## the first intermediate in the aqueous cleavage of the Si-O bond of Si(OH)2F-OSiH3 (a cluster model of SiO2) by water, 2 further explicit waters, in pure water, associative path; at this point: adduct
ωB97M-V/SMD//B3LYP-D4 results
Si-O WBO (bond to leaving group): 0.68
IAO partial charge of the central Si: 1.93 e
partial charge on the leaving oxygen from intrinsic atomic orbital analysis: -1.03 e

## second TS in the aqueous Si-O bond-breaking reaction between H₃PO₄ and the Si(OH)₂F-OSiH₃ cluster model of SiO₂, 2 further explicit waters, etchant at 1 mol/L, associative path; at this point: H transfer
ωB97M-V/SMD//B3LYP-D4 results
Si-O WBO (bond to leaving group): 0.45
IAO partial charge of the central Si: 1.93 e
partial charge on the leaving oxygen from intrinsic atomic orbital analysis: -0.92 e

## first transition state in the aqueous cleavage of the Si-O bond of Si(CH3)(OH)2-OSiH3 (a cluster model of a low-k organosilicate) by water, 4 further explicit waters, in pure water, associative path; at this point: Si-O forms and 2 H transfers
ωB97M-V/SMD//B3LYP-D4 results
Si-O WBO (bond to leaving group): 0.53
IAO partial charge of the central Si: 1.77 e
partial charge on the leaving oxygen from intrinsic atomic orbital analysis: -1.05 e
Wiberg bond order (WBO) of the forming silicon–oxygen bond: 0.49

## second transition state in the aqueous cleavage of the Si-O bond of Si(CH3)2-O in the ring Si(CH3)2O(SiH2O) (a cluster model of a low-k organosilicate) by H3PO4, 3 further explicit waters, etchant at 1 mol/L, associative path; at this point: 2 H transfers
ωB97M-V/SMD//B3LYP-D4 results
Si-O WBO (bond to leaving group): 0.52
IAO partial charge of the central Si: 1.65 e
partial charge on the leaving oxygen from intrinsic atomic orbital analysis: -0.88 e

## the second transition state in the aqueous cleavage of the Si-O bond of Si(OH)3-OTi(OH)3 (a cluster model of a silicate of Ti) by H3PO4, 3 further explicit waters, etchant at 1 mol/L, associative path; at this point: Si-O breaks
ωB97M-V/SMD//B3LYP-D4 results
Si-O WBO (bond to leaving group): 0.34
IAO partial charge of the central Si: 1.88 e
partial charge on the leaving oxygen from intrinsic atomic orbital analysis: -0.62 e

## first transition state in the aqueous cleavage of the Si-O bond of SiF-O at a corner of the prism Si6O9, on the edge between its two triangles, whose other corners bear H (a cluster model of SiO2) by HF with H3O⁺, 3 further explicit waters, etchant at 1 mol/L, its parts already together, associative path; at this point: Si-F forms and H transfer
ωB97M-V/SMD//B3LYP-D4 results
Si-O WBO (bond to leaving group): 0.70
IAO partial charge of the central Si: 1.97 e
partial charge on the leaving oxygen from intrinsic atomic orbital analysis: -1.00 e
Wiberg bond order (WBO) of the forming silicon–fluorine bond: 0.19